{"formula": "D024 TiPd3", "sg": "P63/mmc", "xc": "MN12-L", "density of states within about 0.4 eV of the Fermi level [states/eV per atom]": 0.449}
{"formula": "ScPtGe", "sg": "Pnma", "case": "Au substituting for Pt, 1 in 8", "xc": "PET-OMat-S (machine-learned potential)", "substitution energy [eV]": 1.1}
{"formula": "HgSe", "sg": "P42/mnm", "case": "substitutional Ag on the Hg site, 1 out of 16", "xc": "MS1", "remark": "doubtful", "net spin moment of the cell [μB]": 0.499, "largest spin moment on one atom [μB]": 0.053}
{"formula": "V15PbAl8C8", "sg": "P3m1", "xc": "OFR2", "density of states within about 0.4 eV of the Fermi level [states/eV per atom]": 0.562}
{"formula": "MnPd7", "sg": "Fm-3m", "case": "neutral interstitial H, Pd-rich environment, 32 atoms per supercell", "xc": "DFT-PBEsol", "remark": "not the ground state", "formation energy [eV]": -0.2}
{"formula": "CaSn2S3", "sg": "I4/mmm", "case": "(110) surface, 5.7 Å film", "xc": "DFT-r2SCAN", "ionization potential [eV]": 4.4}
{"formula": "Ni3Sn2Bi", "sg": "Cmcm", "xc": "DFT-r2SCAN", "density [g/cm³]": 9.742, "mean distance to the nearest neighbour [Å]": 2.572, "lattice constant a [Å]": 12.04, "lattice constant b [Å]": 6.934, "lattice constant c [Å]": 5.082, "mean distance from Bi to its 6 nearest neighbours [Å]": 2.663}
{"formula": "HfSnS4", "sg": "C2/c", "case": "ultrathin sheet, thickness of 2 layers", "xc": "HLE17", "remark": "doubtful", "hole mass (harmonic mean over directions) [m_e]": 0.807}
{"formula": "BaGa", "sg": "I4/mmm", "case": "(100) surface, 14.6 Å film", "xc": "DFT-r2SCAN", "density of states within about 0.2 eV of the Fermi level [states/eV per atom]": 0.954}
{"formula": "CuAg3Cd2Ge2S2Te6", "sg": "P1", "xc": "DFT-r2SCAN", "remark": "doubtful: the gap is so narrow that the bands may be inverted", "electron effective mass [m_e]": 0.07}
{"formula": "NbVGe2Sb2", "sg": "P4mm", "case": "neutral vanadium antisite on the Nb site, vs. pure elements, 24 atoms/cell", "xc": "MS-B86bl", "remark": "doubtful: it includes the strain energy of another functional's geometry", "formation energy [eV]": 0.6}
{"formula": "SrRuNiO6", "sg": "P312", "xc": "LDA+SOC", "density of states within about 0.2 eV of the Fermi level [states/eV per atom]": 0.729, "largest spin moment on one atom [μB]": 0.826, "largest orbital moment on one atom, in size [μB]": 0.037}
{"formula": "Cd3SSeTe", "sg": "Cc", "case": "(010) surface, 7.5 Å film", "xc": "DFT-PBEsol", "ionization potential [eV]": 5.6}
{"formula": "MoRuIrO6", "sg": "P3m1", "case": "neutral interstitial H, 36 atoms per supercell", "xc": "DFT (LDA)", "density of states within about 0.4 eV of the Fermi level [states/eV per atom]": 0.367, "spin polarisation near the Fermi level [%]": -4.24, "net spin moment of the cell [μB]": 7.392, "largest spin moment on one atom [μB]": 1.495}
{"formula": "Mn2BrI5", "sg": "Amm2", "xc": "DFT-HSE06", "largest spin moment on one atom [μB]": 4.256}
{"formula": "MgLa2FeO6", "sg": "R-3", "case": "neutral O self-interstitial, vs. pure elements, 40 atoms/cell", "xc": "DFT-PBEsol", "formation energy [eV]": 1.8}
{"formula": "Cu3AgGe4P4S4", "sg": "R3m", "xc": "DFT-PBEsol", "volume [Å³/atom]": 19}
{"formula": "Y7LuAsP3Te4", "sg": "Cm", "case": "closely spaced impurity pair", "xc": "DFT-PBEsol", "remark": "doubtful: the reference from which the result counts may be unsound", "interaction energy of the pair (negative for attraction) [eV]": 0.003}
{"formula": "La6Rh2CoAu", "sg": "R3", "case": "neutral La vacancy (site 1 of 2), 30 atoms per supercell", "xc": "DFT-PBEsol", "density of states within about 0.4 eV of the Fermi level [states/eV per atom]": 0.835}
{"formula": "MnNi3", "sg": "P63/mmc", "case": "(0001) surface, 6.1 Å film", "xc": "r²SCAN+rVV10", "remark": "doubtful", "density of states within about 0.2 eV of the Fermi level [states/eV per atom]": 0.666, "spin polarisation near the Fermi level [%]": -62.02}
{"formula": "Mg7InCu2Ga2", "sg": "P1", "case": "pair in the middle configuration", "xc": "DFT-PBEsol", "density of states within about 0.4 eV of the Fermi level [states/eV per atom]": 0.351}
{"formula": "Li2TlBiCl6", "sg": "R-3", "xc": "DD-RSH-CAM", "calculated widest gap near the Fermi level [eV]": 5.243, "calculated gap between filled and empty levels [eV]": 5.243}
{"formula": "Hf2ZrIn3", "case": "film, in (010) orientation,, ~13 Å thick ({110} of the parent tetragonal lattice), outermost In replaced by Ga", "xc": "DFT-r2SCAN", "density of states within about 0.2 eV of the Fermi level [states/eV per atom]": 0.636}
{"formula": "Ga15HgP8As8", "sg": "P1", "xc": "DFT-HSE06", "calculated gap between filled and empty levels [eV]": 0.000}
{"formula": "La2CoAl8", "sg": "Cmmm", "xc": "DFT-PBEsol", "lattice constant a [Å]": 6.078, "lattice constant b [Å]": 6.091, "lattice constant c [Å]": 11.46}
{"formula": "Ag3In", "sg": "Pmmn", "xc": "r²SCAN+rVV10", "density of states within about 0.2 eV of the Fermi level [states/eV per atom]": 0.298}
{"formula": "Y2Ir3Rh", "sg": "R-3m", "case": "neutral Ir vacancy, 24-atom cell", "xc": "DFT-r2SCAN", "mean outward shift of the defect site's first shell of neighbours [Å]": 0.011, "largest shift of a host atom [Å]": 0.057}
{"formula": "ThCr2Si2-type SrCo2Si2", "sg": "I4/mmm", "case": "(100) surface, 5.8 Å film", "xc": "mBEEF", "calculated band gap [eV]": 0.0}
{"formula": "Mg2LaNbN4", "sg": "Pmn21", "case": "substitutional S on the N site (site 3 of 3), 1 out of 16", "xc": "DD-RSH-CAM", "calculated widest gap near the Fermi level [eV]": 1.877, "calculated gap between filled and empty levels [eV]": 1.351, "net spin moment of the cell [μB]": 1, "largest spin moment on one atom [μB]": 0.259}
{"formula": "Pd7Au3Zn2", "sg": "Fmmm", "xc": "vdW-DF3-opt1", "density of states within about 0.4 eV of the Fermi level [states/eV per atom]": 0.734}
{"formula": "Ca4Bi2O", "sg": "I4/mmm", "case": "Si substituting for Bi, 1 in 10", "xc": "DFT-r2SCAN", "lattice constant a [Å]": 4.708, "lattice constant c [Å]": 16.51, "mean distance from the doped site to its 9 nearest neighbours [Å]": 3.178, "change in volume per atom [%]": -1.133}
{"formula": "MgNiN(110) surface", "sg": "P4/mmm", "case": "8.8 Å thick film", "xc": "PET-OMat-S (machine-learned potential)", "surface energy [J/m2]": 0.8}